| crystal | space group | case | functional | remark | result |
|---|---|---|---|---|---|
| cubic Sc₂O₃ | - | Al-for-Sc substitution (Al_{Sc}), charge +1, C1 symmetry, atom: the defect's Al, with 5 O as neighbours | r2SCAN | - | single-atom (Einstein) wavenumber (stiffest axis, with all other atoms held) 446 cm-1; single-atom (Einstein) wavenumber (middle axis, with all other atoms held) 394 cm-1; single-atom (Einstein) wavenumber (softest axis, with all other atoms held) 357 cm-1 |
| Si2N2O | Cmc21 | F on O's site next to P on Si's site, charge -2, C1 symmetry, atom: the defect's F, with 1 Si as neighbours | r2SCAN | - | single-atom (Einstein) wavenumber (stiffest axis, with all other atoms held) 726 cm-1; single-atom (Einstein) wavenumber (middle axis, with all other atoms held) 228 cm-1; single-atom (Einstein) wavenumber (softest axis, with all other atoms held) 203 cm-1 |
| CuAu-I ordered InGaAs2 | P-4m2 | Be on Ga's site next to Si on In's site, In and Ga in alternate (001) planes (the real alloy is mostly random), charge 0, C1 symmetry, atom: the defect's Si, with 4 As as neighbours | r2SCAN | - | single-atom (Einstein) wavenumber (stiffest axis, with all other atoms held) 330 cm-1; single-atom (Einstein) wavenumber (middle axis, with all other atoms held) 322 cm-1; single-atom (Einstein) wavenumber (softest axis, with all other atoms held) 318 cm-1 |
| 2H-WSe₂ | - | Cl–O defect pair (Cl_{Se}–O_{Se}), 2H polytype, at the measured lattice, charge +1, C3v symmetry, atom: the defect's Cl, with 3 W and 1 O as neighbours | r2SCAN | - | single-atom (Einstein) wavenumber (stiffest axis, with all other atoms held) 299 cm-1; single-atom (Einstein) wavenumber (middle axis, with all other atoms held) 248 cm-1; single-atom (Einstein) wavenumber (softest axis, with all other atoms held) 246 cm-1 |
| Al1 N1 | - | Ge–H defect pair (Ge_{Al}–Hᵢ), charge 0, Cs symmetry, atom: the defect's H, with 1 Ge and 2 Al as neighbours | r2SCAN | - | single-atom (Einstein) wavenumber (stiffest axis, with all other atoms held) 1710 cm-1; single-atom (Einstein) wavenumber (middle axis, with all other atoms held) 1592 cm-1; single-atom (Einstein) wavenumber (softest axis, with all other atoms held) 1346 cm-1 |
| MgO | Fm-3m | Li on Mg's site next to interstitial H, charge 0, Cs symmetry, atom: the defect's H, with 1 O, 1 Li and 1 Mg as neighbours | r2SCAN | - | single-atom (Einstein) wavenumber (stiffest axis, with all other atoms held) 3398 cm-1; single-atom (Einstein) wavenumber (middle axis, with all other atoms held) 1170 cm-1; single-atom (Einstein) wavenumber (softest axis, with all other atoms held) 531 cm-1 |
| wurtzite BeO | P6₃mc | B–F defect pair (B_{Be}–F_{O}), charge -2, C1 symmetry, atom: the defect's B, with 1 O and 4 Be as neighbours | r2SCAN | - | single-atom (Einstein) wavenumber (stiffest axis, with all other atoms held) 888 cm-1; single-atom (Einstein) wavenumber (middle axis, with all other atoms held) 714 cm-1; single-atom (Einstein) wavenumber (softest axis, with all other atoms held) 526 cm-1 |
| 2H-MoS₂ | - | Cl–N defect pair (Cl_{S}–N_{S}), 2H polytype, at the measured lattice, charge 0, C3v symmetry, atom: the defect's N, with 3 Mo as neighbours | r2SCAN | - | single-atom (Einstein) wavenumber (stiffest axis, with all other atoms held) 573 cm-1; single-atom (Einstein) wavenumber (middle axis, with all other atoms held) 568 cm-1; single-atom (Einstein) wavenumber (softest axis, with all other atoms held) 535 cm-1 |
| cubic C | Fd3̄m | N–N defect pair (N_{C}–N_{C}), charge 0, D3d symmetry, atom: one of the defect's two N, with 3 C as neighbours | RPBE at r²SCAN's lattice | - | single-atom (Einstein) wavenumber (stiffest axis, with all other atoms held) 1003 cm-1 |
| α-SnO | P4/nmm | interstitial H next to interstitial H, charge +2, C1 symmetry, atom: the defect's H with the longer distance to its nearest O, with 1 O as neighbours | r2SCAN | the structure may be metastable in r2SCAN | single-atom (Einstein) wavenumber (stiffest axis, with all other atoms held) 3148 cm-1; single-atom (Einstein) wavenumber (middle axis, with all other atoms held) 1023 cm-1; single-atom (Einstein) wavenumber (softest axis, with all other atoms held) 811 cm-1 |
| tetragonal Hf1 O4 Si1 | I4₁/amd | B–La defect pair (B_{Si}–La_{Hf}), charge 0, Cs symmetry, atom: the defect's B, with 4 O as neighbours | r2SCAN | - | single-atom (Einstein) wavenumber (stiffest axis, with all other atoms held) 1036 cm-1; single-atom (Einstein) wavenumber (middle axis, with all other atoms held) 979 cm-1; single-atom (Einstein) wavenumber (softest axis, with all other atoms held) 520 cm-1 |
| HfZrO4 | Pc | N on O's site next to Ti on Hf's site, polar orthorhombic phase, Hf and Zr in alternate (001) planes, charge +3, at a 3-fold site of O, C1 symmetry, atom: the defect's N, with 2 O, 1 Ti and 1 Hf as neighbours | r2SCAN | - | single-atom (Einstein) wavenumber (stiffest axis, with all other atoms held) 779 cm-1; single-atom (Einstein) wavenumber (middle axis, with all other atoms held) 593 cm-1; single-atom (Einstein) wavenumber (softest axis, with all other atoms held) 573 cm-1 |
| HfO2 | Pca21 | N on O's site next to Zr on Hf's site, charge +3, at a 3-fold site of O, C1 symmetry, atom: the defect's N, with 2 O, 1 Zr and 2 Hf as neighbours | r2SCAN | - | single-atom (Einstein) wavenumber (stiffest axis, with all other atoms held) 802 cm-1; single-atom (Einstein) wavenumber (middle axis, with all other atoms held) 695 cm-1; single-atom (Einstein) wavenumber (softest axis, with all other atoms held) 474 cm-1 |
| 4H-SiC | - | S-for-C substitution (S_{C}), 4H polytype, charge +2, C3v symmetry, atom: the defect's S, with 4 Si as neighbours | r2SCAN | - | single-atom (Einstein) wavenumber (stiffest axis, with all other atoms held) 413 cm-1; single-atom (Einstein) wavenumber (middle axis, with all other atoms held) 412 cm-1; single-atom (Einstein) wavenumber (softest axis, with all other atoms held) 411 cm-1 |
| Ga1 N1 | - | As–F defect pair (As_{N}–F_{N}), charge +2, Cs symmetry, atom: the defect's F, with 4 Ga as neighbours | RPBE at r²SCAN's lattice | - | single-atom (Einstein) wavenumber (stiffest axis, with all other atoms held, 72-site cell, one k-point) 275 cm-1 |
| c-BN | - | C–vacancy defect pair (C_{N}–Va_{B}), charge -2, C3v symmetry, atom: the defect's C, with 3 B as neighbours | RPBE at r²SCAN's lattice | - | single-atom (Einstein) wavenumber (stiffest axis, with all other atoms held) 966 cm-1 |